{"compound": "tetragonal YCoRu₂C", "space_group": "P4/mmm", "method": "r²SCAN", "average Bader volume of Y [Å3]": 12.9, "average Bader volume of Co [Å3]": 12.2, "average Bader volume of Ru [Å3]": 17.1, "average Bader volume of C [Å3]": 8.5}
{"compound": "TiRu3O8", "space_group": "Immm", "method": "r²SCAN", "average Bader volume of Ti [Å3]": 6.9, "average Bader volume of Ru [Å3]": 10.5, "average Bader volume of O [Å3]": 11.0}
{"compound": "tetragonal ordered Mg₀.₂₅Zn₀.₇₅Te", "space_group": "I4̄2m", "method": "r2SCAN+rVV10", "average Bader volume of Mg [Å3]": 7.5, "average Bader volume of Zn [Å3]": 17.0, "average Bader volume of Te [Å3]": 44.2}
{"compound": "monoclinic FeOF (iron oxyfluoride)", "space_group": "P2₁/c", "method": "r2SCAN+U", "average Bader volume of Fe [Å3]": 7.8, "average Bader volume of O [Å3]": 13.1, "average Bader volume of F [Å3]": 12.6}